Simulation summary

According to Boltzmann equation in the hybrid HSE06, with As's mass set to 209, orthorhombic Mg2InAsN4 (Pmn21) (temperature: 300, mass of: As, mass: 209.0) has an average lattice thermal conductivity at 300 K from the Boltzmann transport equation (HSE06, mass of one element changed) of 47.62 W m-1 K-1, a maximum directional κ_lat at T = 300 K from the phonon BTE with HSE06 force constants and an artificial mass for one element of 58.30 W m-1 K-1, a phonon thermal conductivity κ_ph in the lowest-κ direction at 300 K, from the Boltzmann equation with the HSE06 hybrid functional and a modified mass for one element of 34.27 W m-1 K-1, a κ_L,max/κ_L,min at 300 K (HSE06 phonon BTE, mass of one element altered) of 1.70, an isotopically pure κ_lat at 300 K (orientational average, phonon BTE, HSE06, mass substitution on one element) of 48.36 W m-1 K-1 and a mean relative phonon linewidth at 300 K (BTE, HSE06, one element's mass changed) of 0.52 %.